First-principles data

We ran PET-MAD-S 1.6 (machine-learned potential) on RaAgSCl (space group P4/nmm) and found that its formation energy from the elements is -1.65 eV/atom.
We ran vdW-DF2 on PdNiSi (space group P4/nmm) and found that its formation energy from the elements is -0.41 eV/atom.
When MnNaCsCl4Br2 (space group I-4m2, tetragonal) is calculated with r2SCAN meta-GGA, the formation energy from the elements is -1.54 eV/atom.
We ran PET-OMAD-S (machine-learned potential) on ordered Ga0.2Al0.8As0.2Sb0.8 (space group Imm2, orthorhombic) and found that its formation energy from the elements is -0.16 eV/atom.
We ran rev-vdW-DF2 on WNb2TaTe8 (space group P-6m2, hexagonal) and found that its formation energy from the elements is -0.28 eV/atom.
When CuGe2P3 (space group Imm2, orthorhombic) is calculated with DFT (PBEsol), the formation energy from the elements is -0.11 eV/atom.
When GdGaO3 (space group Cmcm, orthorhombic) is calculated with DFT (PBEsol), the formation energy from the elements is -2.73 eV/atom.
We ran DFT (PBEsol) on Sn2Cu3Sb (space group P4/mmm, tetragonal) and found that its formation energy from the elements is 0.22 eV/atom.
When FeTaP (space group Pnma, orthorhombic) is calculated with BEEF-vdW (remark: doubtful: it includes the strain energy of another functional's geometry), the formation energy from the elements is -0.81 eV/atom.
When MgHf2N (space group R3m) is calculated with r2SCAN meta-GGA, the formation energy from the elements is -0.97 eV/atom.
We ran MACE-MPA-0 (machine-learned potential) on LiGeBiTe3 (space group P3m1) and found that its formation energy from the elements is -0.40 eV/atom.
We ran DFT (PBEsol) on SnCo8 (space group I4/mmm, tetragonal) (FM spin arrangement) and found that its formation energy from the elements is 0.02 eV/atom.
In experiments on Na3SbO4 (phase not stated), the formation enthalpy is -352 kcal/mol (298 K). When trisodium antimonate (space group I-43m, cubic) is calculated with PBEsol+D3(BJ), the formation energy from the elements is -1.58 eV/atom.
We ran r2SCAN meta-GGA on WCoNi2 (space group I4/mmm) and found that its formation energy from the elements is 0.04 eV/atom.
We ran BEEF-vdW on GaCo2Ge (space group Fm-3m, cubic) and found that its formation energy from the elements is -0.14 eV/atom.
When Sc4Sb2BiP (space group P-3m1, trigonal) is calculated with HSE06 hybrid DFT, the formation energy from the elements is -1.19 eV/atom.
We ran MACE-MPA-0+D3(BJ) (machine-learned potential) on Hf2Zn2GeO8 (space group C2/m, monoclinic) and found that its formation energy from the elements is -2.51 eV/atom.
We ran r2SCAN meta-GGA on AgNi4Se8 (space group F-43m, cubic) (remark: doubtful: the cells may be in different spin or electronic states, so their differences needn't come from the stated change) and found that its formation energy from the elements is -0.27 eV/atom.
When ordered Zr0.5Ti0.5Se1.5Te0.5 (space group Cm, monoclinic) is calculated with rev-vdW-DF2, the formation energy from the elements is -1.13 eV/atom.
When ScPd5Ge2 (space group Immm) is calculated with DFT (PBEsol), the formation energy from the elements is -0.59 eV/atom.
When Al6Ag3Ni2Co (space group Pm, monoclinic) is calculated with HSE06 hybrid DFT (remark: doubtful: it includes the strain energy of another functional's geometry), the formation energy from the elements is -0.29 eV/atom.
We ran PET-MAD-S 1.6 (machine-learned potential) on MgNa2Br2Cl2 (space group I4/mmm, tetragonal) and found that its formation energy from the elements is -1.92 eV/atom.
When Ga2Cu6Ca (space group P4/mmm, tetragonal) is calculated with rMS-RPBEl (remark: doubtful: it includes the strain energy of another functional's geometry), the formation energy from the elements is -0.14 eV/atom.
When InTlLaSbSe4 (space group P2/m, monoclinic) is calculated with PET-MAD-S 1.6 (machine-learned potential), the formation energy from the elements is -0.96 eV/atom.
We ran HSE06 hybrid DFT on ordered Hf0.5Zr0.5S1.5Te0.5 (space group P3m1, trigonal) (remark: doubtful: it includes the strain energy of another functional's geometry) and found that its formation energy from the elements is -1.55 eV/atom.
When strontium aluminum tantalate (space group P4/mmm, tetragonal) (P4/mmm (form 2) before relaxation) is calculated with SevenNet-l3i5 (machine-learned potential), the formation energy from the elements is -3.02 eV/atom.
When HfTa3C3Si (space group R3m) is calculated with HSE06 hybrid DFT, the formation energy from the elements is -0.69 eV/atom.
When Sr2ZnPBi (space group Cmc21, orthorhombic) is calculated with PET-MAD-S 1.6+D3(BJ) (machine-learned potential), the formation energy from the elements is -0.99 eV/atom.
When Ba3SrNi2Bi2O12 (space group P-4m2) is calculated with r2SCAN meta-GGA, the formation energy from the elements is -1.91 eV/atom.
When C3H5NO2 (space group P-1) is calculated with rVV10, the formation energy from the elements is -0.50 eV/atom.
We ran RPA@r2SCAN on CrAs2 (space group P63/mmc) and found that its formation energy from the elements is -0.06 eV/atom.
When ZrWV2C4 (space group C2/m) is calculated with PET-OMat-S (machine-learned potential), the formation energy from the elements is -0.39 eV/atom.